Calculated properties

| Formula | Symmetry | Case | Functional | Remark | Isotropic component of the ⁹¹Zr hyperfine tensor [MHz] |
|---|---|---|---|---|---|
| monoclinic ZrO2 | P21/c | interstitial Zr, charge +3, spin 1/2, about C1 symmetry, nucleus: Zr with 7 O at 2.01 to 2.26 Å, 2.96 Å from the atom with the most spin | r2SCAN on HSE06 geometries | hardly checked against measurements for such a metal; much of the isotropic part may be the PAW potential's error; the isotropic part is numerically unsure by about 3 MHz; the orbital term is left out, and may be large; the isotropic part lacks core polarization; in a test radical the isotropic part was over 25% off the all-electron value | 5.09 |
| monoclinic ZrHfO4 | Pc | iron on the hafnium site (FeHf), polar orthorhombic phase, Hf and Zr in alternate (001) planes, charge +2, spin 2, about C1 symmetry, nucleus: Zr with 7 O at 2.01 to 2.35 Å, 3.28 Å from the atom with the most spin | r2SCAN on HSE06 geometries | hardly checked against measurements for such a metal; a lower, rearranged state exists; the ground state is unsure; the isotropic part is numerically unsure by about 3 MHz; the isotropic part lacks core polarization; in a test radical the isotropic part was over 25% off the all-electron value | -3.74 |